Calculations on C5H8N2O4S in P21/c with r2SCAN+rVV10 yield an energy separation ΔE to the next valence band of 0.00 eV.
Calculations on Ti2O(AsO4)2·H2O in C2 with r²SCAN yield an energy separation ΔE to the next valence band of 0.03 eV.